Calculated properties

Q: What does PBE give for the (100) surface plane of ZrMoTe8 [P422, #89] (13.1 Å thick)?
A: The mean nearest-neighbour distance is 2.860 angstrom, the slab thickness between the outermost nuclei is 10.63 angstrom and the minimum nearest-neighbour distance is 2.820 angstrom.

Task: estimate the PBE+D3(BJ) result for a sheet of SnGeSe4 [C2/m] (2 layers).
Answer: mean nearest-neighbour distance 2.612 angstrom, vertical distance between the top and bottom atoms 9.081 angstrom and average interlayer spacing 5.943 angstrom

Task: estimate the PBEsol result for the (101) surface of MnSn2 [I4/mcm] (6.2 Å film).
Answer: mean nearest-neighbour distance 2.655 angstrom, slab thickness between the outermost nuclei 4.760 angstrom and minimum nearest-neighbour distance 2.591 angstrom

Task: estimate the PBE result for the (11-20) surface plane of HfWN2 [P-6m2, #187] (7.4 Å thick).
Answer: mean nearest-neighbour distance 2.123 angstrom, slab thickness between the outermost nuclei 6.056 angstrom and minimum nearest-neighbour distance 2.008 angstrom

Task: estimate the PBE result for the (11-20) surface plane of In4AlAs2Sb3 [R3m, #160] (4.5 Å thick).
Answer: mean nearest-neighbour distance 2.662 angstrom, slab thickness between the outermost nuclei 3.143 angstrom and minimum nearest-neighbour distance 2.629 angstrom

Q: What does PBE+D3(BJ) give for a sheet of Sn5S7Se3 [Cm] (1 layer)?
A: The mean nearest-neighbour distance is 2.607 angstrom, the vertical distance between the top and bottom atoms is 3.378 angstrom, the lattice parameter a is 3.720 angstrom and the unit cell dimension b is 32.08 angstrom.

Q: What does PBEsol give for a film, in (100) orientation, of zirconia (around 7 angstroms thick, outermost oxygen swapped out for selenium)?
A: The mean nearest-neighbour distance is 2.184 angstrom, the vertical distance between the top and bottom atoms is 7.835 angstrom and the distance from a substituted site to the nearest host atom in the film is 2.671 angstrom.

Q: What does LDA give for the (11-20) surface plane of K2ClI [R-3m, #166] (11.4 Å thick)?
A: The mean nearest-neighbour distance is 3.079 angstrom, the slab thickness between the outermost nuclei is 9.500 angstrom and the minimum nearest-neighbour distance is 2.950 angstrom.

Task: estimate the PBEsol result for the (001) surface plane of FeTi2S2Se2 [C2/m, #12] (5.2 Å thick) (remark: doubtful).
Answer: mean nearest-neighbour distance 2.341 angstrom, slab thickness between the outermost nuclei 4.731 angstrom and minimum nearest-neighbour distance 2.317 angstrom

Q: What does PBEsol give for the (100) surface plane of Ti2GeSi3 [C2, #5] (4.2 Å thick)?
A: The mean nearest-neighbour distance is 2.466 angstrom, the slab thickness between the outermost nuclei is 2.455 angstrom and the minimum nearest-neighbour distance is 2.410 angstrom.

Q: What does PBE give for the (010) surface plane of Ba2LaNbO6 [C2/m, #12] (12.3 Å thick)?
A: The mean nearest-neighbour distance is 2.175 angstrom, the slab thickness between the outermost nuclei is 11.51 angstrom and the minimum nearest-neighbour distance is 1.845 angstrom.

Q: What does rev-vdW-DF2 give for a two-dimensional crystal of GeSb2SeTe3 [R3m, #160] (1 monolayer)?
A: The mean nearest-neighbour distance is 2.929 angstrom, the vertical distance between the top and bottom atoms is 11.07 angstrom and the lattice parameter a is 4.174 angstrom.

Q: What does PBEsol give for a (311) film of Sr (about 8 Å thick, with Pb for the outermost Sr)?
A: The mean nearest-neighbour distance is 3.460 angstrom, the vertical distance between the top and bottom atoms is 5.413 angstrom and the distance from a substituted site to the nearest host atom in the film is 3.191 angstrom.

Task: estimate the r²SCAN result for the (110) surface plane of half-Heusler ZrCoSb [F-43m, #216] (8.6 Å thick).
Answer: mean nearest-neighbour distance 2.509 angstrom, slab thickness between the outermost nuclei 6.757 angstrom and minimum nearest-neighbour distance 2.410 angstrom

Task: estimate the PBE result for the (11-20) surface plane of GaAl3Sb4 [R3m, #160] (8.8 Å thick).
Answer: mean nearest-neighbour distance 2.683 angstrom, slab thickness between the outermost nuclei 7.215 angstrom and minimum nearest-neighbour distance 2.668 angstrom

Q: What does PBEsol give for the (010) surface of SrSiN2 [P21/c] (3.6 Å film)?
A: The mean nearest-neighbour distance is 1.844 angstrom, the slab thickness between the outermost nuclei is 2.243 angstrom and the minimum nearest-neighbour distance is 1.638 angstrom.

Q: What does PBEsol give for a film, in (001) orientation, of cobalt (around 10 angstroms thick, outermost cobalt swapped out for iridium)?
A: The mean nearest-neighbour distance is 2.446 angstrom, the vertical distance between the top and bottom atoms is 8.993 angstrom and the distance from a substituted site to the nearest host atom in the film is 2.567 angstrom.

Q: What does PBE give for the (100) surface plane of titanium orthosilicate [Cmmm, #65] (12.6 Å thick)?
A: The mean nearest-neighbour distance is 1.789 angstrom, the slab thickness between the outermost nuclei is 12.19 angstrom and the minimum nearest-neighbour distance is 1.684 angstrom.

Task: estimate the PBE result for the (110) surface plane of tiemannite (mercury selenide) (15.5 Å thick).
Answer: mean nearest-neighbour distance 2.670 angstrom, slab thickness between the outermost nuclei 13.69 angstrom and minimum nearest-neighbour distance 2.639 angstrom

Task: estimate the PBE result for the (110) surface of PtInAl [F-43m] (4.4 Å film).
Answer: mean nearest-neighbour distance 2.534 angstrom, slab thickness between the outermost nuclei 3.038 angstrom and minimum nearest-neighbour distance 2.417 angstrom

Task: estimate the PBE result for the (10-10) surface plane of wurtzite zinc selenide [P63mc, #186] (10.5 Å thick).
Answer: mean nearest-neighbour distance 2.426 angstrom, slab thickness between the outermost nuclei 8.591 angstrom and minimum nearest-neighbour distance 2.354 angstrom

Q: What does rev-vdW-DF2 give for a two-dimensional crystal of GeBiSbTe4 [C2/m, #12] (1 monolayer)?
A: The mean nearest-neighbour distance is 2.963 angstrom, the vertical distance between the top and bottom atoms is 11.00 angstrom, the lattice parameter a is 4.295 angstrom and the unit cell dimension b is 7.452 angstrom.

Q: What does PBE give for the (11-20) surface plane of PtSeTe [P3m1, #156] (5.9 Å thick)?
A: The mean nearest-neighbour distance is 2.539 angstrom, the slab thickness between the outermost nuclei is 3.696 angstrom and the minimum nearest-neighbour distance is 2.454 angstrom.

Q: What does PBE+D3(BJ) give for a sheet of In3TeSeS [Cm] (1 layer)?
A: The mean nearest-neighbour distance is 2.636 angstrom, the vertical distance between the top and bottom atoms is 5.872 angstrom, the lattice parameter a is 4.079 angstrom and the unit cell dimension b is 21.05 angstrom.

Q: What does PBEsol give for the (11-20) surface of AgAlTe2 [P3m1] (4.4 Å film)?
A: The mean nearest-neighbour distance is 2.573 angstrom, the slab thickness between the outermost nuclei is 3.332 angstrom and the minimum nearest-neighbour distance is 2.524 angstrom.

Q: What does PBE give for the (11-20) surface plane of Sn2SSe [R-3m, #166] (10.5 Å thick)?
A: The mean nearest-neighbour distance is 2.803 angstrom, the slab thickness between the outermost nuclei is 8.317 angstrom and the minimum nearest-neighbour distance is 2.725 angstrom.

Task: estimate the PBE result for the (11-20) surface plane of wurtzite cadmium telluride [P63mc, #186] (11.7 Å thick).
Answer: mean nearest-neighbour distance 2.820 angstrom, slab thickness between the outermost nuclei 9.705 angstrom and minimum nearest-neighbour distance 2.781 angstrom

Task: estimate the PBEsol result for the (010) surface plane of MnP-type platinum monogermanide [Pnma, #62] (3.7 Å thick).
Answer: mean nearest-neighbour distance 2.534 angstrom, slab thickness between the outermost nuclei 2.853 angstrom and minimum nearest-neighbour distance 2.534 angstrom

Q: What does PBEsol give for a film, in (001) orientation, of zinc diphosphide (around 14 angstroms thick, outermost phosphorus swapped out for arsenic)?
A: The mean nearest-neighbour distance is 2.240 angstrom, the vertical distance between the top and bottom atoms is 12.29 angstrom and the distance from a substituted site to the nearest host atom in the film is 2.297 angstrom.

Q: What does PBE give for the (010) surface plane of TiIrO4 [Cmmm, #65] (13.0 Å thick)?
A: The mean nearest-neighbour distance is 1.954 angstrom, the slab thickness between the outermost nuclei is 12.40 angstrom and the minimum nearest-neighbour distance is 1.821 angstrom.

Q: What does PBEsol give for the (010) surface plane of GeSi3C [Cm, #8] (7.1 Å thick)?
A: The mean nearest-neighbour distance is 2.006 angstrom, the slab thickness between the outermost nuclei is 6.083 angstrom and the minimum nearest-neighbour distance is 1.785 angstrom.

Q: What does PBE give for the (11-20) surface plane of InGa2As3 [P3m1, #156] (8.4 Å thick)?
A: The mean nearest-neighbour distance is 2.510 angstrom, the slab thickness between the outermost nuclei is 7.162 angstrom and the minimum nearest-neighbour distance is 2.470 angstrom.